Calculated properties

compound	space group	theory	remark	heat of formation [eV per atom]
Cs2Pb2I3Br3	Pmc21	revTPSS	doubtful: it includes the strain energy of another functional's geometry	-1.28